Computed values

Formula, Case, Functional, Remark, C_Q(²H) [MHz], EFG asymmetry parameter η
amorphous InGaZnO4 with a low mass density of 5.24 g cm⁻³, "H atom (neighbours In at 1.84 Å (which has 4 O), In at 1.87 Å (4 O); nearest O at 2.40 and 2.58 Å) at interstitial H (charge -1; as H on metal; nearest metals In at 1.8 Å, In at 1.9 Å, Zn at 2.8 Å, Zn at 3.0 Å and Zn at 3.3 Å)", r2SCAN, "such values missed their lab check, which had only other elements; a learned potential made the glass; usually not the lowest form at this charge; includes a lasting rearrangement of the glass", 0.057, 0.45